formula	symmetry	system	method	remark	overall reaction energy per atom removed [eV]
amorphous-phase HfO₂, θ(F) = 6.7 nm⁻²	-	reaction Hf* + 4 F* + pyridine(g) → Hf vacancy + HfF4(py)(g) (py = pyridine) at a top Hf atom (originally bonded to 5 F and 1 O), cell area 1.19 nm²	ωB97M-V//r²SCAN+rVV10	not checked against measurements; one patch of a glass that a learned potential made; the surface is metastable, as it has a lower form	3.30
ZnF₂(110) with a single ZnF₂ unit added	-	reaction Zn* + 2 F* + 2 Hhfac(g) → Zn(hfac)2(g) + 2 HF(g) at the added Zn atom (originally bonded to 5 F), cell area 1.65 nm²	RPBE//r²SCAN+rVV10	r2SCAN+rVV10 missed its lab check on which materials etch; a structure isn't fully relaxed	0.01
fluorinated β-Ga₂O₃(010), θ(F) = 11.6 nm⁻²	-	reaction Ga* + 3 F* + Zn(C2H5)2(g) → Ga vacancy + GaF2(C2H5)(g) + ZnF(C2H5)(g) at a top Ga atom (originally bonded to 3 F and 2 O), cell area 1.37 nm²	RPBE//r²SCAN+rVV10	r2SCAN+rVV10 missed its lab check on which materials etch; the surface is metastable, as it has a lower form	1.48
AgCl(100)	-	reaction Ag* + Cl* + NH3(g) → Ag vacancy + AgCl(NH3)(g) at a top Ag atom (originally bonded to 4 Cl), 1.81 nm² cell	ωB97M-V//r²SCAN+rVV10	not checked against measurements; the whole slab distorted, so it may not be the real surface	1.84
ScF₃(100) surface at its five-coordinated site	-	reaction Sc* + 3 F* + Hacac(g) → Sc vacancy + ScF2(acac)(g) + HF(g) at a top Sc atom (originally bonded to 5 F), cell area 1.62 nm²	RPBE//r²SCAN+rVV10	r2SCAN+rVV10 missed its lab check on which materials etch; the vacancy's form may be peculiar to r2SCAN+rVV10	3.97
bulk solid phase of LaF₃	P-3c1	etch reaction LaF3(s) + Hacac(g) → LaF2(acac)(g) + HF(g)	r²SCAN+rVV10	-	4.16
(100) face of β-ZrF₄	-	reaction Zr* + 4 F* + 4 H2(g) → Zr vacancy + ZrH4(g) + 4 HF(g) at a top Zr atom (originally bonded to 6 F), cell area 1.54 nm²	HSE06-D3(BJ)//r²SCAN+rVV10	r2SCAN+rVV10 missed its lab check on which materials etch	12.04
a-GaF₃	-	reaction Ga* + 3 F* + 2 Hacac(g) → Ga vacancy + GaF(acac)2(g) + 2 HF(g) at a top Ga atom (originally bonded to 5 F), cell area 1.39 nm²	RPBE//r²SCAN+rVV10	r2SCAN+rVV10 missed its lab check on which materials etch; one site of one small amorphous model	1.24
MgCl2(10-14)	-	reaction Mg* + 2 Cl* + pyridine(g) → Mg vacancy + MgCl2(py)(g) (py = pyridine) at a top Mg atom (originally bonded to 5 Cl), 1.56 nm² cell	rev-vdW-DF2//r²SCAN+rVV10	not checked against measurements	1.66
fivefold-coordinated site on the α-AlF₃ (011̄2) surface	-	reaction Al* + 3 F* + 2 HI(g) → Al vacancy + AlFI2(g) + 2 HF(g) at a top Al atom (originally bonded to 5 F), cell area 1.92 nm²	RPBE//r²SCAN+rVV10	r2SCAN+rVV10 missed its lab check on which materials etch	3.79
bulk solid phase of HfO₂	P21/c	etch reaction HfO2(s) + 4 Htfac(g) → Hf(tfac)4(g) + 2 H2O(g) (tfac = trifluoroacetylacetonate)	rev-vdW-DF2//r²SCAN+rVV10	only r2SCAN+rVV10 has a lab check's verdict	-0.19
YF₃(010)	-	reaction Y* + 3 F* + 2 NH3(g) → Y vacancy + YF3(NH3)2(g) at a top Y atom (originally bonded to 8 F), cell area 1.66 nm²	r²SCAN+rVV10	not checked against measurements	4.14
HfF4(100) with one added HfF4 unit	-	reaction Hf* + 4 F* + SiI4(g) → HfF3I(g) + SiFI3(g) at the added Hf atom (originally bonded to 6 F), 1.52 nm² cell	HSE06-D3(BJ)//r²SCAN+rVV10	r2SCAN+rVV10 missed its lab check on which materials etch	1.54
NiCl₂(101̄4)	-	reaction Ni* + 2 Cl* + NH3(g) → Ni vacancy + NiCl2(NH3)(g) at a top Ni atom (originally bonded to 5 Cl), cell area 1.44 nm²	r²SCAN+rVV10	not checked against measurements	2.11
amorphous AlOF	-	reaction Al* + 3 F* + 3 CH4(g) → Al vacancy + Al(CH3)3(g) + 3 HF(g) at a top Al atom (originally bonded to 4 F and 2 O), in a rebuilt form of the surface, 1.39 nm² cell	RPBE//r²SCAN+rVV10	r2SCAN+rVV10 missed its lab check on which materials etch; one site of one small amorphous model	8.65
amorphous Al₂O₃ at zero adsorbate coverage	-	reaction Al* + 3 Hacac(g) → Al vacancy holding 3 H + Al(acac)3(g) at a top Al atom (originally bonded to 3 O), cell area 1.11 nm²	HSE06-D3(BJ)//r²SCAN+rVV10	r2SCAN+rVV10 missed its lab check on which materials etch; one patch of a glass that a learned potential made	-3.63